Computed values

otherwise hydrogen-covered 4H-SiC(000-1), reaction H2O(g) → OH* + H* (dissociative adsorption) at two neighbouring top atoms (bare C and bare C), 0.98 nm² cell by r2SCAN+rVV10 -> TS distance between the O and C atoms that become bonded 3.29 Å, TS distance between the H and C atoms that become bonded 1.12 Å, R(O-H) in the transition-state geometry, bond broken 1.82 Å, νi(TS), lower bound 55 cm⁻¹
α-cristobalite SiO2(101) with 4.9 F per nm², etch step (*O)2SiF2 + CF3(g) → (*O)SiF2• + *OCF3 (CF3• breaking the Si-O back bond, from the O side; once the site has reacted with 1 HF), 1.63 nm² cell by r2SCAN+rVV10 (remark: other bonds change too) -> O-C distance at the transition state (a bond that the reaction forms) 2.04 Å, silicon–oxygen separation in the transition state for the bond that breaks 1.73 Å, lower bound on the wavenumber of the unstable (imaginary) mode at the TS 249 cm⁻¹